Computed values

With r2SCAN+rVV10, we obtain for gamma-molybdenum monocarbide (#187) a net magnetization of 0.00 μB per atom.
Calculations on Sr (strontium) (#229) with r2SCAN+rVV10 yield a G-modulus of 6 GPa and a Young modulus of 15 GPa. Experimentally, Sr (α (A1), Fm-3m) has a shear modulus of 6.03 GPa (298 K) and a Young's modulus of 15.7 GPa (298 K).
Calculations on Sm3Ir (Pnma) with r²SCAN yield a density of 9.37 g/cm³, an energy above the lowest-energy combination of other phases of 0 meV atom⁻¹ and a density of states at the Fermi energy of 0.96 per eV per atom.
With band alignment (HSE06, as a correction to r2SCAN+rVV10), we obtain for α-tin(II) selenide(100) (against: water) a HSE06 driving force for photocatalytic H₂ evolution at pH 7 of 0.38 eV, an OER driving force of photogenerated holes at pH 7 from HSE06 of -0.56 eV and a limiting driving force for water splitting at pH 7 (HSE06) of -0.56 eV.